First-principles data

We ran harmonic transition-state theory on rev-vdW-DF2 on the reaction Cu(cod)* → Cu* + cod* on Al/Cu-terminated θ-CuAl2(101) (cod: 1,5-cyclooctadiene) (remark: this method missed its lab check on barriers; the saddle has no imaginary mode on a rigid slab; an earlier saddle may be higher) and found that its base-10 logarithm of the forward reaction rate constant in s⁻¹ at 200 °C is 11.3, its base-10 logarithm of the forward reaction rate constant in s⁻¹ at 300 °C is 11.5, its base-10 logarithm of the forward reaction rate constant in s⁻¹ at 400 °C is 11.7 and its log₁₀(k_−1/s⁻¹), reverse step, per site with θ = 1 for each reacting adsorbate, T = 300 °C is 11.4. We ran LAK on r2SCAN geometries on an O atom (bonded to 2 In and 2 Zn at 2.02 to 2.22 Å) in amorphous In-Ga-Zn oxide (In:Ga:Zn = 5:1:6) (defect-free, quenched sample 5) (remark: such values missed their lab check; a learned potential made the glass) and found that its electric quadrupole coupling constant C_Q of the O-17 nucleus is -1.83 MHz. When a freestanding anatase-phase (I41/amd) TiO2 nanosheet with (101) faces and 6 cation layers (2×1 cell, bare, 2 N on O sites and 1 O vacancy per 39 Å² cell, dopants in the second cation layer) is calculated with LDA on r2SCAN+rVV10 geometries (remark: not checked against measurements), the N dopant formation energy with NH3 as the source and H2O as the sink is 2.631 eV per N and the dopant-induced shift in the vacuum-level step ΔE_vac (dopant side minus far side) is -0.07 eV. When an unsupported (111) thin film of fluorite-structured CeO2 (Fm-3m) with 6 cation layers (1×2 cell, bare, 2 La_Ce + 1 V_O per 102 Å² cell, dopants in the second cation layer) is calculated with r2SCAN+rVV10 (remark: this method missed its lab check), the dopant segregation energy (mid-film reference, negative when segregation is favored) is -0.196 eV per La. When an O atom (bonded to 2 In and 2 Zn; 2.83 Å from the defect) at interstitial H (charge -1; as H on metal; nearest metals Zn at 1.7 Å, Zn at 1.7 Å, Zn at 2.5 Å, Zn at 2.7 Å and In at 3.0 Å) in amorphous In-Ga-Zn oxide (In:Ga:Zn = 2:1:3) is calculated with r2SCAN (remark: such values missed their lab check; a learned potential made the glass; usually not the lowest form at this charge; includes a lasting rearrangement of the glass; the sign means little, as η is near 1), the electric quadrupole coupling constant C_Q of the O-17 nucleus is -2.44 MHz and the electric-field-gradient (EFG) asymmetry η is 0.99. We ran LAK on r2SCAN geometries on an In atom (neighbours O at 2.07, 2.10, 2.12, 2.30 and 2.32 Å; nearest metal In at 3.18 Å; 1.93 Å from the defect) at an O vacancy (charge +2; the missing O was bonded to 2 In and 1 Ga; nearest metals In at 1.9 Å, In at 2.3 Å, Ga at 2.6 Å, Ga at 3.1 Å and In at 3.2 Å) in amorphous indium gallium oxide with an atomic In:Ga ratio of 1:1 (remark: such values missed their lab check, which had only other elements; a learned potential made the glass) and found that its ¹¹⁵In NQCC (C_Q) is -288 MHz and its electric-field-gradient (EFG) asymmetry η is 0.72. When the point defect Ru_Ti in TiSi2 (Cmcm, orthorhombic) (element-rich limits at μi = μi(pure element) or where a vacancy formation energy reaches zero, other compounds neglected) is calculated with PBEsol on r2SCAN geometries (remark: not checked against measurements), the defect formation energy of dissolved Ru, Ti-rich chemical potentials, bulk Ru reference is 2.05 eV and the defect formation energy of dissolved Ru, Si-rich chemical potentials, bulk Ru reference is 0.03 eV. We ran HSE06 on N on Si's site near the interface of pseudomorphic Si0.75Ge0.25 on Si(001) (Si side of interface 1, 3.7 Å in, site bound to 4 Si) (remark: one site in one model; this method missed its lab check; includes rebonding) and found that its optical (vertical) defect level for charge +1 → 0, referenced to the valence band edge of Si0.75Ge0.25 is 0.48 eV, its Franck-Condon shift in the final state of the +1 → 0 charge transition is 0.31 eV, its optical (vertical) defect level for charge 0 → +1, referenced to the valence band edge of Si0.75Ge0.25 is -0.24 eV, its Franck-Condon shift in the final state of the 0 → +1 charge transition is 0.41 eV and its total mass-weighted displacement, +1/0 is 5.3 amu^½ Å. We ran LAK on r2SCAN geometries on oxygen-doped GaAlAs2 (P-4m2) containing 3.4×10²⁰ cm⁻³ of substitutional O_As (1.56% of that sublattice) (ordered alloy, periodic array of neutral dopants, at the undoped r2SCAN lattice, site symmetry mm2, no spin-orbit coupling) (remark: not checked against measurements; another form is close in energy, and other methods may prefer it) and found that its calculated centroid of the second-lowest majority-spin impurity band in the band gap, measured from the valence band maximum is 1.53 eV, its calculated second-lowest majority-spin gap impurity band minimum relative to the VBM is 1.43 eV, its calculated top of the second-lowest majority-spin impurity band in the gap above the valence band edge is 1.69 eV, its electron occupancy of the next-to-lowest majority-spin impurity band in the gap is 0.0 %, its share on O of the second-lowest majority-spin impurity band in the gap is 4 % and its projection of the second-lowest majority-spin in-gap impurity band onto the atoms adjacent to O is 48 %. We ran r2SCAN+rVV10 with PBEsol's Born charges and ε∞ on perovskite BaTiO3 with 3 Nd for Ba and 3 Al for Ti in 8 formula units (one quasi-random cell, stress-free, space group P1, pseudocubic axes a ≤ b ≤ c, single domain at 0 K and fixed strain) (remark: this method missed its lab check; the cell is polar, so this may be a frozen ferroelectric's response) and found that its effective dielectric constant along the b axis over a ±1 MV/cm field range is 164, its induced dipole moment per unit volume along b at 1 MV/cm (dielectrically stiffer sense) is 13.66 μC/cm2, its stored energy density at 1 MV/cm along the b axis for the stiffer field polarity is 3.88 J/cm³, its b-axis polarization induced by a 1 MV/cm field of the softer polarity is 15.12 μC/cm2 and its stored energy density at 1 MV/cm along the b axis for the softer field polarity is 5.41 J/cm³. We ran r2SCAN+rVV10//rev-vdW-DF2 on the surface reaction Si2H6* + Br* ⟶ SiH3SiH2* + HBr* over Si-terminated Mo3Si(110) with 7.4 nm⁻² of preadsorbed Br (simulation cell of 1.35 nm² in the surface plane) (remark: not checked against measurements; the layer rearranges into a higher form than its reference, and a lower one may exist; an adsorbed state may be short-lived) and found that its surface reaction energy ΔE, each adsorbate in its own cell is 0.30 eV. We ran PBEsol on the band of the C-C stretch of CH bonded to two C and Hf (2 modes per cell) at the reacting site after the step O-H* + (O)2Hf(C5H5)(NMe2)* → (O)3Hf(C5H5)* + HNMe2 (earlier: HfCp(NMe2)3 binds at O-H and loses NMe2 as HNMe2, then the grafted group loses NMe2 as HNMe2 to another O-H) on amorphous SiO2 with 4.1 OH per nm² (1.5 nm² cell) (remark: not checked against measurements; one small patch, and a learned potential made the glass; the product may have lower forms; rough, from few k-points) and found that its infrared intensity per cell, sum of the two in-plane polarizations is 0.4 km/mol.